First-principles data

Ge-Si bond breaking by H₂F₃⁻(aq) in SiGe modeled as a Ge(SiH₃)(OH)₂-SiH₃ cluster (direct mechanism with no adduct intermediate, 3 additional explicit waters, etchant concentration 1 mol/L) was studied in PBE0-D3(BJ)/SMD//B3LYP-D4 (remark: this method missed its lab check), where its complexation free energy at 25 °C (reactant complex minus separated reactants) equals 14.3 kJ/mol, its ΔG_TS1 vs. isolated reactants (Ge-F forms, Ge-Si breaks, H transfer, 25 °C) equals 136.9 kJ/mol, its ΔG(separated reactants → intermediate) at 25 °C, with the bond cleaved and a new substituent on the central atom equals 130.0 kJ/mol, its ΔG(separated reactants → TS2) at 25 °C with 2 H transfers in TS2 equals 133.6 kJ/mol and its ΔG of the product complex vs. separated reactants (25 °C) equals -1.9 kJ/mol.
Within DD-RSH-CAM, interstitial Co in wurtzite cadmium sulfide (remark: a lower state may be missing; less sure for a partly filled d or f shell; this method missed its lab check) is found to have a transition level ε(2+/+) measured from the VBM of 2.29 eV and a transition level ε(2+/+) measured down from the CBM of 0.52 eV.
a Si dangling bond (backed by two Si and one O) near the interface of La-doped HfO2/SiO2 on Si(001) (0.4 Å into the Si from interface 4, the lower (001) face of Si against SiO2) was studied in HSE06 (remark: one site in one model; this method failed its lab check), where its energy of the +1/0 charge transition level above the valence-band maximum of silicon equals 0.26 eV, its CTL (+1/0) depth below the Si CBM equals 0.87 eV, its thermodynamic charge-state transition energy (+1/0) measured from the valence band top of amorphous HfO₂ equals 3.01 eV, its separation between the amorphous HfO₂ conduction-band edge and the +1/0 trap level, E_C − E_t equals 2.55 eV, its thermodynamic charge-state transition energy (+1/0) measured from the valence band top of amorphous SiO₂ equals 3.95 eV and its separation between the amorphous SiO₂ conduction-band edge and the +1/0 trap level, E_C − E_t equals 3.52 eV.
Within LAK on r2SCAN geometries, the P6₃mc phase of GaN with 1.39% of its gallium atoms replaced by zinc (6.1×10²⁰ cm⁻³) (periodic dopants in the neutral charge state, lattice vectors of the r2SCAN-relaxed undoped host, spin-orbit effects omitted) (remark: the same calculation in HSE06 missed its lab check) is found to have a calculated E_g(charged) − E_g(neutral) for the undoped host with as many holes in jellium of 0.014 eV, an increase in the optical gap ΔE_g,opt (undoped host, equal hole density in jellium) of 0.184 eV, a m*_h,opt of the undoped host at matched carrier density with jellium compensation of 1.49 m0 and an unscreened intraband plasma energy ħω_p of the undoped host cell charged with an equal number of holes in jellium of 0.750 eV.
Within DD-r2SCAN, a La-for-Hf substitution in polar orthorhombic hafnium oxide (space group Pca2₁, no. 29) (ground-state configuration in each charge state) (remark: not checked against measurements) is found to have a V_rel (q = -1, E_F = VBM) of 14.4 Å³, a ΔV_rel (q = -1, E_F = E_C) of 12.6 Å³, a change in formation energy per unit tensile biaxial strain in the (001) plane for charge state -1 with the Fermi level at the valence band maximum of -292 meV/% and a strain derivative of the defect formation energy under uniaxial tension along [100], charge state -1, Fermi level at the VBM of -63 meV/%.
the gas-phase reaction Ga(dmae) → Ga + dmae (dmae: 2-dimethylaminoethoxo) was studied in a collision-limit estimate on CCSD(T)//PBE0-D3(BJ) (remark: not checked against measurements), where its upper bound on log10(k∞/s⁻¹) at 200 °C equals -31.7, its upper bound on log10(k∞/s⁻¹) at 300 °C equals -23.2 and its upper bound on log10(k∞/s⁻¹) at 400 °C equals -17.2.
a free-standing (101) slab of polar orthorhombic (Pca21) Hf₀.₅Zr₀.₅O₂ with 8 cation layers (polarization along c, alternating Hf and Zr planes, 2 F⁻ adsorbed on the positive surface and as many O replaced by F on the negative surface per 37 Å² cell) was studied in LDA on r2SCAN+rVV10 geometries (remark: not checked against measurements; it may have no barrier to the lower form; only metastable), where its vacuum level on the side the polarization points toward minus that on the opposite side equals -1.07 eV.
near-interfacial V_N in an amorphous Al₂O₃/Si₃N₄ bilayer, both layers amorphous (a-Si₃N₄ side, 0.2 Å from interface 2, local coordination 2 Al + 2 Si, Fermi level at the valence band maximum of a-Si₃N₄, N₂ molecule reference) was studied in HSE06 (remark: one site in one model; the defect moves or rebonds away from this site; includes a wider rearrangement of the stack; not checked against measurements), where its defect formation energy E_f for q = +2 equals 1.31 eV.
Within rev-vdW-DF2//r2SCAN+rVV10, the reaction NH2(surface) + 1/2 Cl2(g) → Cl(surface) + 1/2 N2(g) + H2(g) on rearranged form of α-cristobalite SiO2(101) with NH2, after replacing 2.5 NH2 per nm² by Cl (lateral cell area of 1.63 nm²) (remark: not checked against measurements; the surface is metastable, as it has a lower form) is found to have an avg. reaction energy, zero to current coverage of -0.29 eV.
A Si-on-C antisite in 4H-silicon carbide (C_k site, net magnetic moment 1 μB when the charge is +1 and 0 μB when it is 0) was studied in HSE06 (remark: such barriers missed their lab check, and real ones can be far lower), where its classical activation energy for hole capture at charge 0, from the CC diagram equals 0.00 eV and its ΔE_b for h⁺ capture (Marcus), initial charge state 0 equals 0.00 eV.
Within r2SCAN ΔSCF on r2SCAN+rVV10 geometries, a surface N atom (bonded to 3 Si, and to Al of the adsorbate; level with the adsorbate-free surface's top heavy atom) beside intact adsorbed AlMe3 on beta-Si₃N₄ (0001) (clean surface) (adsorbed at an areal density of 0.67/nm²) (remark: its lab check passed, but had no case like this; the surface is metastable, as it has a lower form; at best metastable, as a reacted form is lower) is found to have an E_B(N 1s) (adsorbate-free surface E_vac = 0, calibrated to one experimental line) of 403.90 eV, a XPS chemical shift of N 1s from the substrate component of 1.27 eV, an initial-state contribution to the N 1s core-level shift relative to the substrate peak of 1.35 eV and a N 1s core-level shift from the substrate line (final-state part only) of -0.08 eV.
the AlH(CH₃)Cl adsorbate on the Al/Ni-terminated NiAl(110) facet was studied in detailed balance with unit sticking on RPBE//rev-vdW-DF2 (remark: the same calculation in rev-vdW-DF2 missed its lab check on binding energies), where its log10 of the desorption rate constant in s⁻¹ at 200 °C equals 5.4, its log10 of the desorption rate constant in s⁻¹ at 300 °C equals 7.4 and its log10 of the desorption rate constant in s⁻¹ at 400 °C equals 8.8.
Within scalar-relativistic ωB97M-V, the Mn + Se system (two neutral atoms in free space) (energies in the center-of-mass system, classical scattering by the repulsive branch of the lowest state identified) (remark: not checked against measurements) is found to have a momentum-transfer cross section at 100 eV of 3.79 Å², a momentum-transfer cross section at 300 eV of 2.34 Å², a momentum-transfer cross section at 1000 eV of 1.22 Å² and a momentum-transfer cross section at 3000 eV of 0.610 Å².
Within r2SCAN+rVV10, hexagonal C (carbon) (space group P6₃/mmc, no. 194) (graphite-like structure, [2-1-10] tensile loading, zero lateral and shear stresses) is found to have a tensile stress (true) at 15% extension of 104.0 GPa, a tensile stress (true) at 17.5% extension of 111.0 GPa, a tensile stress (true) at 18.8% extension of 113.9 GPa, a tensile stress (true) at 19.4% extension of 115.3 GPa, a tensile stress (true) at 20% extension of 115.8 GPa and a tensile stress (true) at 22.5% extension of 118.8 GPa.
Within scalar-relativistic Hartree-Fock, the Mg + Hg system (two neutral atoms in free space) (lowest state found, E(AB) − E(A) − E(B)) (remark: not checked against measurements) is found to have a pair potential V(r) at r = 1.2 Å of 54.84 eV, a pair potential V(r) at r = 1.3 Å of 36.87 eV, a pair potential V(r) at r = 1.4 Å of 25.32 eV, a pair potential V(r) at r = 1.5 Å of 17.74 eV, a pair potential V(r) at r = 1.6 Å of 12.66 eV and a pair potential V(r) at r = 1.8 Å of 6.801 eV.
Within BEEF-vdW on rescaled rev-vdW-DF2 geometries, F filling a single Ni vacancy 0.7 Å beneath the δ-Ni₂Si(100) surface with Ni termination (off-site relaxation of F, indices for a cell with b < a < c) (remark: the same calculation in rev-vdW-DF2 missed its lab check on pure metals; the clean slab may be magnetic) is found to have a ΔE_sub for μ(F) = E(HF gas) − ½ E(H₂ gas) and μ(Ni) = E(FM solid Ni) of -0.34 eV.
the reaction SiHOCH(CH3)2* → SiOCH(CH3)2* + H* on Si-terminated C54-TiSi2(111) was studied in r2SCAN+rVV10//rev-vdW-DF2 (remark: not checked against measurements), where its reaction energy with each species adsorbed separately equals 0.16 eV.
Within transition-state theory on r2SCAN+rVV10, HfCl4 adsorbed on a full inhibitor layer of acetylacetone (enol) (bound by Hacac → C5H7O2* + ½ H2; 3.3 per nm²) on clean (110) facet of Mo (lateral cell area: 1.54 nm²) (remark: not checked against measurements; with estimated vibrations) is found to have an Arrhenius E_des for intact molecular desorption at 250 °C of 0.39 eV, a lg(A/s⁻¹) for desorption of the undissociated molecule, T = 250 °C of 16.5, a log10 of the first-order rate constant for molecular desorption in s⁻¹ at 150 °C of 11.8 and a log10 of the first-order rate constant for molecular desorption in s⁻¹ at 250 °C of 12.7.
CH₂CCHC(CH₂)OH/PtSi(011), Si-terminated, axes b < a < c was studied in detailed balance with unit sticking on optB88-vdW//rev-vdW-DF2 (remark: the same calculation in rev-vdW-DF2 missed its lab check on binding energies), where its log10 of the desorption rate constant in s⁻¹ at 200 °C equals -12.7, its log10 of the desorption rate constant in s⁻¹ at 300 °C equals -7.3 and its log10 of the desorption rate constant in s⁻¹ at 400 °C equals -3.5.
Within r²SCAN, a Zn atom (bonded to 5 O; to 4 O without the defect; 3.40 Å from the defect) at an O vacancy (charge +2; the missing O was bonded to 2 In and 1 Zn; nearest metals In at 2.2 Å, Zn at 2.4 Å, In at 2.4 Å, In at 3.1 Å and Zn at 3.2 Å) in amorphous 2:1:1 indium-gallium-zinc oxide (remark: such values missed their lab check; a learned potential made the glass) is found to have a nuclear quadrupole coupling constant C_Q of ⁶⁷Zn of -24.1 MHz and an asymmetry parameter η of the electric field gradient tensor of 0.77.
Within r2SCAN+rVV10, the removal of one surface atom as AlI3(g) on I-covered RuAl(110) at a coverage of 4.0 I atoms/nm², starting from the clean surface (lateral cell area of 1.00 nm²) (remark: not checked against measurements; an upper bound; r2SCAN+rVV10's magnetism here may be an artefact) is found to have a ΔE_removal at the most favorable site found, with any ligands drawn from the surface of 7.31 eV.
Within r²SCAN, 4H-SiC:Al (P63mc, [Al] = 3.0×10²¹ cm⁻³, 6.25% of Si sites) (r2SCAN cell dimensions of the dopant-free crystal, periodic neutral dopants, h site 4-fold coordinated by C, local point group 3m, spin-orbit effects excluded) (remark: not checked against measurements; another form is close in energy, and other methods may prefer it) is found to have a Fermi level depth below the valence band maximum (undoped host, rigid-band approximation, same hole concentration) of 0.334 eV and a rigid-band density of states at the Fermi level of the undoped host at the same hole concentration of 1.4e+22 per eV per cm³.
The reaction WF6 → WF5* + F* on amorphous Al2O3 with 7.2 OH per nm² (1.11 nm² cell, gas at 10 Pa) was studied in transition-state theory on ωB97M-V//r2SCAN+rVV10 (remark: r2SCAN+rVV10 missed its lab check on sticking probabilities; a higher saddle may lie on the way; includes a surface proton's move; one patch of a glass that a learned potential made; other bonds change too; the saddle may be that of another motion; the slab has a lower form), where its log10(k/s⁻¹) from the adsorbed state at 250 °C equals 8.9.
Within harmonic transition-state theory on r2SCAN+rVV10//rev-vdW-DF2, CH₃C(O)CH₂O(a) → CH₂C(O)CH₂O(a) + H(a) on the Cu(111) facet (remark: the same calculation in rev-vdW-DF2 missed its lab check on barriers) is found to have a log10 of the forward rate coefficient in s⁻¹ at 200 °C of 1.5, a log10 of the forward rate coefficient in s⁻¹ at 300 °C of 3.3, a log10 of the forward rate coefficient in s⁻¹ at 400 °C of 4.6 and a log10 of the reverse rate constant in s⁻¹ at 300 °C, per site at unit coverages of 5.6.